DFT results

- monoclinic zirconia (P2₁/c), Ni(Zr) defect, net spin 2 μB at charge 0 and 1 μB at charge -1: HISS (remark: the same atoms are lower as another defect; a lower electronic state was found; such values missed their lab check) relaxation energy (charge 0, from the geometry of charge -1) 1.51 eV, Huang Rhys factor (charge 0, from the geometry of charge -1) 38, effective phonon energy (charge 0, along the 0/-1 configuration coordinate) 36 meV, relaxation energy (charge -1, from the geometry of charge 0) 1.47 eV, Huang Rhys factor (charge -1, from the geometry of charge 0) 34, effective phonon energy (charge -1, along the 0/-1 configuration coordinate) 39 meV